Crystal	Symmetry	System	experiment	Method	Phonon thermal conductivity along c at room temperature from Boltzmann transport calculations with the HSE06 hybrid functional [W/(m·K)]
orthorhombic ordered Mg$_{0.5}$Zn$_{0.5}$S	Pna2$_{1}$, orthorhombic	temperature: 300	-	HSE	13.38
iridarsenite (iridium diarsenide)	P2$_{1}$/c, monoclinic	temperature: 300	-	HSE	39.74
wurtzite gallium nitride	P6$_{3}$mc, hexagonal	temperature: 300	thermal conductivity 200 W/(m K) (along c)	HSE	232.70
Zn3Al2SeS5	P1	temperature: 300	-	HSE	9.49
trigonal MgGeTeO$_{6}$	P$\bar{3}$1c, trigonal	temperature: 300	-	HSE	5.86
monoclinic CdCu$_{2}$GeSeS$_{3}$	Cm, monoclinic	temperature: 300	-	HSE	4.18
orthorhombic Mg$_{2}$OTe	Pmmn, orthorhombic	temperature: 300	-	HSE	2.95
hexagonal Ca$_{3}$BO$_{3}$P	P6$_{3}$/mmc, hexagonal	temperature: 300	-	HSE	3.39
GaSiO3	P-31m	temperature: 300	-	HSE	28.23
rhombohedral magnesium cyanamide (MgCN$_{2}$)	R$\bar{3}$m, rhombohedral	temperature: 300	-	HSE	26.23
monoclinic NaP$_{4}$N$_{7}$	C2/c, monoclinic	temperature: 300	-	HSE	28.74
cubic YLa$_{3}$O$_{6}$	Ia$\bar{3}$, cubic	temperature: 300	-	HSE	6.23
monoclinic TiMgDy$_{2}$O$_{6}$	P2$_{1}$/c, monoclinic	temperature: 300	-	HSE	4.78
rutile tin dioxide	-	temperature: 300	thermal conductivity 51.4 W/(m K) (tetragonal, single crystal, along c, 298 K, laser flash)	HSE	61.21
orthorhombic rubidium tetrafluoroaluminate (RbAlF$_{4}$)	Pmmn, orthorhombic	temperature: 300	-	HSE	0.82
orthorhombic Ga$_{2}$MgGeN$_{4}$	Pmn2$_{1}$, orthorhombic	temperature: 300	-	HSE	97.49
zinc-blende beryllium sulfide	-	temperature: 300	-	HSE	168.62
LiAgAl2Se4	I-4	temperature: 300	-	HSE	2.60
orthorhombic Bi$_{2}$MgCaBa	Cmc2$_{1}$, orthorhombic	temperature: 300	-	HSE	1.15
monoclinic Mg$_{2}$Ge$_{3}$O$_{8}$	C2/m, monoclinic	temperature: 300	-	HSE	23.98
Cd2OTe	I-42d	temperature: 300	-	HSE06+D3	2.03
tetragonal GaBe$_{2}$CuSe$_{4}$	I$\bar{4}$, tetragonal	temperature: 300	-	HSE	14.33
rhombohedral ScGaB$_{2}$O$_{6}$	R$\bar{3}$, rhombohedral	temperature: 300	-	HSE	12.27
monoclinic Sc$_{2}$GeTe$_{4}$	C2/m, monoclinic	temperature: 300	-	HSE	1.01
monticellite (CaMgSiO4)	Pnma	temperature: 300	thermal conductivity 3.19 W/(m K) (monticellite, 298 K)	HSE	6.75
monoclinic yttrium disulfide (YS$_{2}$)	P2$_{1}$/c, monoclinic	temperature: 300	-	HSE	2.77
Ba2Hf7O16	R-3	temperature: 300	-	HSE	5.89
Ti2SnO6	Pbcn	temperature: 300, grain: 20	-	HSE	7.55
Ba2ZnN2	I4/mmm	temperature: 300	-	HSE	2.65
HoBiS3	Pnma	temperature: 300	-	HSE	1.33
Na2Sb4O11	R-3c	temperature: 300	-	HSE	4.97
Ca2HgCdSe4	I-42m	temperature: 300	-	HSE	0.97